According to SevenNet-0 (machine-learned potential), CuAgIrBr6 (#146) (remark: doubtful: it includes the strain energy of another functional's geometry) has an excess enthalpy over a mechanical mixture of R-3 Ag2IrBr6 and R-3 Cu2IrBr6 of 3.062 meV/atom.